Computed values

BeSiSb2 (space group I-42d, No. 122), (110) surface plane by r2SCAN -> surface formation energy 0.82 J/m^2
Zr9Re4P (zirconium rhenium phosphide) (space group P63/mmc, No. 194), (10-10) surface plane by r2SCAN -> surface formation energy 1.81 J/m^2
Y5NiS4 (space group C2/m), (001) surface, no spin by r2SCAN -> surface formation energy 1.03 J/m^2
Mg4In3 intermetallic (space group Immm, No. 71), (112) surface plane by r2SCAN -> surface formation energy 0.59 J/m^2
Sc4CoPt intermetallic (space group I422, No. 97), (312) surface plane by r2SCAN -> surface formation energy 1.43 J/m^2
stannite-type HgCu2SiTe4, (001) surface plane by r2SCAN (remark: may be polar) -> surface formation energy 0.78 J/m^2
Fe2Pt5 intermetallic (space group C2/c, No. 15), (101) surface plane by r2SCAN -> surface formation energy 1.82 J/m^2
Ba2Ru3O10 (barium ruthenium oxide) (space group C2/m, No. 12), (11-1) surface plane by r2SCAN -> surface formation energy 0.70 J/m^2
Ca3Au2Bi intermetallic (space group P-3m1, No. 164), (01-12) surface plane by r2SCAN+rVV10 -> surface formation energy 0.75 J/m^2
SrSiTeO6 (space group P312, No. 149), (10-11) surface plane by r2SCAN (remark: may be polar) -> surface formation energy 1.09 J/m^2
BaFeO4 (barium iron oxide) (space group I41/a, No. 88), (101) surface plane by r2SCAN (remark: perhaps lowered by a distortion) -> surface formation energy 0.94 J/m^2
Gd2AsO5 (space group P4/n, No. 85), (111) surface plane by r2SCAN -> surface formation energy 0.93 J/m^2
thortveitite-type Sc2Ge2O7, (20-1) surface plane by r2SCAN+rVV10 -> surface formation energy 1.26 J/m^2
Ge2Te3 (space group P1, No. 1), (011) surface plane by r2SCAN+D4 -> surface formation energy 0.20 J/m^2
ScCo6Ge6 (scandium cobalt germanide) (space group P6/mmm, No. 191), (11-20) surface plane by r2SCAN -> surface formation energy 1.60 J/m^2
CdAg2GeTe3Se (space group Cm, No. 8), (221) surface plane by r2SCAN+rVV10 -> surface formation energy 0.40 J/m^2
Pd2Ag2Al (space group I4/mmm), (001) surface by r2SCAN -> surface formation energy 0.99 J/m^2
half-Heusler MgPdSb (space group F-43m), (100) surface by PBEsol -> surface formation energy 1.10 J/m^2
BaCu4As2 (barium copper arsenide) (space group R-3m, No. 166), (11-20) surface plane by r2SCAN+rVV10 -> surface formation energy 0.90 J/m^2
Rb4RuO5 (rubidium ruthenium oxide) (space group C2, No. 5), (11-1) surface plane by r2SCAN -> surface formation energy 0.32 J/m^2
PbBF4Cl (space group Pmn21, No. 31), (111) surface plane by r2SCAN+rVV10 (remark: may be polar) -> surface formation energy 0.82 J/m^2
Sr2CaB2O6 (space group C2/c, No. 15), (100) surface plane by r2SCAN -> surface formation energy 0.79 J/m^2
Ag3SnTe3 (silver tin telluride) (space group R-3, No. 148), (0001) surface plane by r2SCAN+rVV10 -> surface formation energy 0.41 J/m^2
Hg5Pb intermetallic (space group Pmmn, No. 59), (011) surface plane by r2SCAN+rVV10 -> surface formation energy 0.48 J/m^2